Simulation summary

| crystal | symmetry | method | formation energy [eV per atom] |
|---|---|---|---|
| TiNbB2 | Amm2, No. 38 | r2SCAN | -0.88 |
| Ti3Ru3AsP2 | P-6, No. 174 | r²SCAN+rVV10 | -1.02 |
| NbFeSb (niobium iron antimonide) | F-43m, No. 216 | HSEsol | -0.11 |
| W2ReO8F | C2/m, No. 12 | PBEsol | -2.13 |
| Ba3Ni2O6 | R-3c, No. 167 | r²SCAN+U | -2.09 |
| BiIn2GaO5 | P-6m2, No. 187 | r2SCAN | -1.70 |
| Be2SnGeP4 | I-4, No. 82 | r2SCAN | -0.31 |
| DyTa4Hg5 | Cmmm, No. 65 | r2SCAN | 0.11 |
| Pd6Au2O9 | P-1, No. 2 | r2SCAN | -0.44 |
| BiMgZnAlTe2 | P3m1, No. 156 | r²SCAN+rVV10 | -0.48 |
| spinel magnesium cobaltite | - | r2SCAN | -1.84 |
| MgPd2PtAl2 | Pmc21, No. 26 | r2SCAN | -0.91 |